At the GGA-PBEsol level, a neutral vacancy on the oxygen sublattice in Rh2O3 (No. 167) (40-atom simulation cell, Rh-rich chemical potentials) (remark: doubtful: it includes the strain energy of another functional's geometry) shows a formation energy of 1.90 eV.
At the PBE+D3(BJ) level, a neutral indium-on-gallium antisite in InGaNAs (No. 156) (supercell size: 36 atoms, reference: pure elements) shows a formation energy of -0.20 eV.
At the GGA-PBEsol level, a neutral yttrium-on-palladium antisite (site 2 of 3) in Y3Pd4 (No. 148) (28-atom simulation cell, Pd-rich chemical potentials) shows a formation energy of 3.42 eV.
At the GGA-PBE level, a neutral H interstitial in Al6P5N (P31m) (36-atom cell, from the pure elements) shows a formation energy of 1.71 eV.
At the MACE-MPA-0 (machine-learned potential) level, a neutral Ti-on-Mo antisite in Ti2MoNi (Fm-3m) (32-atom cell, from the pure elements) shows a formation energy of 0.85 eV.
According to SevenNet-l3i5+D3(BJ) (machine-learned potential), the neutral copper interstitial in beta-Ge3N4 (28-atom simulation cell, N-rich chemical potentials) has a formation energy of 2.10 eV.
At the PET-OMAD-S (machine-learned potential) level, a neutral Se-on-Te antisite in Cd3SeTe2 (C2) (24-atom cell, from the pure elements) shows a formation energy of -0.32 eV.
At the MACE-MPA-0 (machine-learned potential) level, a neutral vacancy on the aluminum sublattice in RuNiAl2 (No. 123) (supercell size: 32 atoms, reference: pure elements) shows a formation energy of 3.35 eV.
At the optB86b-vdW level, a neutral vacancy on the titanium sublattice in TiTaC2 (No. 166) (supercell size: 32 atoms, reference: pure elements) (remark: doubtful: it includes the strain energy of another functional's geometry) shows a formation energy of 7.38 eV.
At the GGA-PBE level, a neutral vacancy on the lithium sublattice (site 1 of 5) in Li4Mg2SiSn (No. 35) (supercell size: 32 atoms, reference: pure elements) (remark: doubtful: it includes the strain energy of another functional's geometry) shows a formation energy of 0.12 eV.
According to r²SCAN, a neutral native tin interstitial in Ag9In2Sn (No. 10) (supercell size: 24 atoms, reference: pure elements) (remark: doubtful: it includes the strain energy of another functional's geometry) has a formation energy of 3.56 eV.
According to MACE-MPA-0 (machine-learned potential), a neutral C interstitial in HfTiGe2Si2 (F222) (36-atom cell, from the pure elements) has a formation energy of 1.43 eV.
At the GGA-PBE level, a neutral vacancy on the niobium sublattice in NbSF2 (No. 123) (supercell size: 32 atoms, reference: pure elements) shows a formation energy of 0.78 eV.
According to SevenNet-0 (machine-learned potential), a neutral O interstitial in ReNCl4 (I4) (24-atom cell, from the pure elements) (remark: doubtful: it includes the strain energy of another functional's geometry) has a formation energy of 0.64 eV.
According to PET-OMat-S (machine-learned potential), a neutral vacancy on the titanium sublattice (site 2 of 2) in Ti4InAlC2 (No. 187) (supercell size: 32 atoms, reference: pure elements) has a formation energy of 4.63 eV.
At the GGA-PBEsol level, a neutral vacancy on the tellurium sublattice (next to 3 Ca and 3 Mn) in CaMn2Te3 (No. 164) (supercell size: 24 atoms, reference: pure elements) (remark: not the ground state) shows a formation energy of 2.87 eV.
According to SevenNet-l3i5+D3(BJ) (machine-learned potential), a neutral vacancy on the tungsten sublattice (site 2 of 3) in W3MoS4Te4 (No. 156) (supercell size: 36 atoms, reference: pure elements) has a formation energy of 2.29 eV.
At the r²SCAN level, a neutral H interstitial in Ga3AlN2P2 (Cm) (32-atom cell, from the pure elements) shows a formation energy of 1.04 eV.
At the GGA-PBE level, a neutral iron-on-platinum antisite (next to 4 Fe, 4 Pt and 4 Sc) in ScTaFe3Pt3 (No. 115) (32-atom supercell at -1% equibiaxial strain parallel to (001), pure elements as reservoirs) shows a formation energy of 1.74 eV.
According to SevenNet-l3i5 (machine-learned potential), a neutral phosphorus-on-manganese antisite in MnFeP2 (No. 31) (supercell size: 32 atoms, reference: pure elements) has a formation energy of 2.00 eV.
At the rSCAN level, the neutral lithium interstitial in Ba3ZrSn2O9 (No. 123) (supercell size: 30 atoms, reference: pure elements) (remark: doubtful: it includes the strain energy of another functional's geometry) shows a formation energy of 1.25 eV.
At the PET-OMat-S+D3(BJ) (machine-learned potential) level, a neutral Ga vacancy (next to 2 As and 2 P) in Ga2Al3P3As2 (Cm) (30-atom cell, from the pure elements) shows a formation energy of 3.97 eV.
According to LDA, a neutral native magnesium interstitial in wurtzite MgTe (36-atom simulation cell, Te-rich chemical potentials) (remark: doubtful: it includes the strain energy of another functional's geometry) has a formation energy of 3.30 eV.
At the r²SCAN+D3(BJ)-ATM level, a neutral P vacancy (next to 1 Mo, 4 Ta and 1 W) in Ta2WMoP4 (Amm2) (24-atom cell, from the pure elements) (remark: doubtful: it includes the strain energy of another functional's geometry) shows a formation energy of 4.16 eV.
At the PBE+D3 level, a neutral vacancy on the antimony sublattice in Ga2SbAs (No. 115) (supercell size: 32 atoms, reference: pure elements) (remark: doubtful: it includes the strain energy of another functional's geometry) shows a formation energy of 2.28 eV.
According to r²SCAN, a neutral vacancy on the arsenic sublattice (next to 3 Al and 1 Ga) in Ga5AlN4As2 (No. 156) (supercell size: 36 atoms, reference: pure elements) has a formation energy of -0.31 eV.
At the GGA-PBE level, the neutral hydrogen interstitial in GeSi7 (No. 38) (32-atom simulation cell, Si-rich chemical potentials) (remark: doubtful: it includes the strain energy of another functional's geometry) shows a formation energy of 1.50 eV.
According to GGA-PBEsol, a neutral platinum-on-aluminum antisite (13-fold site) in Pt3Zn3Al2 (No. 6) (supercell size: 32 atoms, reference: pure elements) has a formation energy of 0.82 eV.
According to PBE+D3, a neutral indium-on-arsenic antisite in InAlAsSb (No. 160) (supercell size: 28 atoms, reference: pure elements) (remark: doubtful: it includes the strain energy of another functional's geometry) has a formation energy of 2.23 eV.
At the r²SCAN level, the neutral lithium interstitial in CdS (No. 119) (32-atom supercell at -0.5% equibiaxial strain parallel to (001), S-rich growth conditions) (remark: doubtful: it includes the strain energy of another functional's geometry) shows a formation energy of -0.46 eV.
According to MACE-MPA-0 (machine-learned potential), a neutral vacancy on the sulfur sublattice (next to 3 In) in InGaS2 (No. 160) (supercell size: 28 atoms, reference: pure elements) (remark: doubtful: it includes the strain energy of another functional's geometry) has a formation energy of 1.49 eV.
According to LDA, a neutral Te vacancy (site 1 of 6) in BiSb3Te6 (Cm) (30-atom cell, from the pure elements) (remark: doubtful: it includes the strain energy of another functional's geometry) has a formation energy of 1.59 eV.